KMgInS3 (Cmcm) by vdW-DF3-opt2 -> density ρ 3.08 g cm⁻³, formation energy ΔEcp relative to the most competing phases 96 meV atom⁻¹
(112)-oriented Mo2Si surface (I4/mcm) by DFT (r2SCAN) -> work function 4.16 eV